DFT results

r²SCAN+rVV10 predicts that Y-substituted m-phase Hf0.5Zr0.5O2 (P21/c) with an Y cation fraction of 12.5% and a compensating O-vacancy fraction of 3.12% (lattice-matched to the polar phase's (001) plane under 0% biaxial strain, own minimum-energy orientation, cation disorder from a single Hf14Zr14Y4O62 SQS) has a mean Bader charge on Y atoms of 2.24 e, a mean Bader charge on Hf atoms of 2.71 e, a mean Bader charge on Zr atoms of 2.67 e and a mean Bader charge on O atoms of -1.36 e.
r²SCAN+rVV10 predicts that the polar orthorhombic Pca2_1 phase of ZrO2 with 12.5% of its cations replaced by Y plane by plane in adjacent planes normal to its a axis and 3.12% of its O sites vacant for charge compensation (fully relaxed Zr28Y4O62 supercell) (remark: the polar phase is strongly distorted) has a mean Bader charge on Y atoms of 2.25 e, a mean Bader charge on Zr atoms of 2.69 e and a mean Bader charge on O atoms of -1.36 e.
r²SCAN+rVV10 predicts that antipolar orthorhombic (Pbca) ZrO2 with Y on 6.25% of the cation sites and compensating vacancies on 1.56% of the O sites (clamped to the polar phase's (001) plane at -3% biaxial strain, in its own lowest orientation, one quasi-random Zr30Y2O63 cell) has a mean Bader charge on Y atoms of 2.23 e, a mean Bader charge on Zr atoms of 2.68 e and a mean Bader charge on O atoms of -1.35 e.
r²SCAN+rVV10 predicts that Y- and H-doped o-Hf0.5Zr0.5O2 (Pca2₁), Y on 3.12% of cation sites and H on 1.56% of anion sites (zero external stress, random alloy modelled by one Zr16Hf15YO63H SQS) has a mean Bader charge on Y atoms of 2.23 e, a mean Bader charge on Hf atoms of 2.73 e, a mean Bader charge on Zr atoms of 2.69 e, a mean Bader charge on O atoms of -1.36 e and a mean Bader charge on H atoms of -0.65 e.
r²SCAN+rVV10 predicts that polar orthorhombic Hf0.5Zr0.5O2 (space group 29) with cation-site Y at 6.25% and compensating O vacancies on 1.56% of the O sublattice (lattice-matched to the polar phase's (111) plane under -2% biaxial strain, own minimum-energy orientation, cation disorder from a single Hf15Zr15Y2O63 SQS) has a mean Bader charge on Y atoms of 2.23 e, a mean Bader charge on Hf atoms of 2.72 e, a mean Bader charge on Zr atoms of 2.68 e and a mean Bader charge on O atoms of -1.36 e.
r²SCAN+rVV10 predicts that Y-substituted m-phase Hf0.5Zr0.5O2 (P21/c) with an Y cation fraction of 12.5% and a compensating O-vacancy fraction of 3.12% (zero external stress, random alloy modelled by one Hf14Zr14Y4O62 SQS) has a mean Bader charge on Y atoms of 2.24 e, a mean Bader charge on Hf atoms of 2.71 e, a mean Bader charge on Zr atoms of 2.68 e and a mean Bader charge on O atoms of -1.36 e.
r²SCAN+rVV10 gives orthorhombic Pca2_1 HfO2:Y (6.25% of cation sites) with compensating vacancies on 1.56% and additional uncompensated vacancies on 1.56% of the O sites (zero external stress, random alloy modelled by one Hf30Y2O62 SQS) a mean Bader charge on Y atoms of 2.23 e, a mean Bader charge on Hf atoms of 2.69 e and a mean Bader charge on O atoms of -1.37 e.
r²SCAN+rVV10 predicts that polar orthorhombic (Pca21) ZrO2 with Y on 12.5% of the cation sites, Si on 6.25% of the cation sites and compensating vacancies on 3.12% of the O sites (stress-free, one quasi-random Zr26Y4Si2O62 cell) has a mean Bader charge on Y atoms of 2.26 e, a mean Bader charge on Zr atoms of 2.68 e, a mean Bader charge on Si atoms of 3.29 e and a mean Bader charge on O atoms of -1.38 e.
r²SCAN+rVV10 predicts that antipolar orthorhombic (Pbca) HfO2 with Y on 3.12% of the cation sites and Nb on 3.12% of the cation sites (stress-free, one quasi-random Hf30YNbO64 cell) has a mean Bader charge on Y atoms of 2.25 e, a mean Bader charge on Hf atoms of 2.73 e, a mean Bader charge on Nb atoms of 2.88 e and a mean Bader charge on O atoms of -1.36 e.
r²SCAN+rVV10 gives HfO2 with the monoclinic P21/c structure and dual cation substitution by Y (12.5%) and Ta (12.5%) (zero external stress, random alloy modelled by one Hf24Y4Ta4O64 SQS) a mean Bader charge on Y atoms of 2.23 e, a mean Bader charge on Hf atoms of 2.72 e, a mean Bader charge on Ta atoms of 3.03 e and a mean Bader charge on O atoms of -1.35 e.
r²SCAN+rVV10 predicts that (Y, Gd)-codoped Hf0.5Zr0.5O2 in the antipolar Pbca structure (6.25% and 6.25% cation substitution, respectively, with compensating vacancies at 3.12% of O sites) (zero external stress, random alloy modelled by one Hf14Zr14Y2Gd2O62 SQS) has a mean Bader charge on Y atoms of 2.25 e, a mean Bader charge on Hf atoms of 2.72 e, a mean Bader charge on Zr atoms of 2.68 e, a mean Bader charge on Gd atoms of 2.20 e and a mean Bader charge on O atoms of -1.36 e.